Computed values

With r2SCAN meta-GGA, we obtain for Al segregated at the Σ3 (112)[1$\bar{1}$0] symmetric tilt grain boundary in fcc Cu (most stable solute configuration, Γ = 1/0.63 atoms/nm²) a d$_{min}$(Al-Cu) at the Al solute of 2.53 Å, a net atomic charge of the Al solute (Bader) of 1.63 e and an Al solute Voronoi volume of 12.3 Å3.

Calculations on Al at the coincidence interface of Cu(111) with bcc Ta(110) (most stable site, one solute atom per 0.78 nm², matched at 14:10 surface cells, rotated by 10.2°, Ta strained by 3.1% and -2.7%) with r2SCAN meta-GGA (remark: an idealized interface, with no sites tried inside the Ta) yield a d$_{min}$(Al-Cu) at the Al solute of 2.50 Å, a d$_{min}$(Al-Ta) at the Al solute of 2.73 Å, a net atomic charge of the Al solute (Bader) of 1.30 e and an Al solute Voronoi volume of 13.4 Å3.

With r²SCAN+rVV10, we obtain for Al-doped Cu(111)/bilayer graphene coincidence interface (most stable site, one solute atom per 0.66 nm², matched at 12:13 surface cells, rotated by 16.1°, graphene strained by -1.5% and -1.5%) (remark: an idealized interface, with no sites tried inside the graphene) a d$_{min}$(Al-Cu) at the Al solute of 2.52 Å, a d$_{min}$(Al-C) at the Al solute of 3.27 Å, a net atomic charge of the Al solute (Bader) of 1.46 e and an Al solute Voronoi volume of 14.7 Å3.

Calculations on aluminum at the coincidence-lattice interface between the (111) face of Cu and the (0001) face of Ti (minimum-energy site, one solute / 0.66 nm², 4:3 surface supercell match, θ = 30°, Ti strains -0.6% and -0.6%) with r2SCAN meta-GGA (remark: an idealized interface, with no sites tried inside the Ti) yield a d$_{min}$(Al-Cu) at the Al solute of 2.43 Å, a d$_{min}$(Al-Ti) at the Al solute of 2.82 Å, a Hirshfeld spin moment of the Al solute of 0.00 μB and an Al solute Voronoi volume of 12.5 Å3.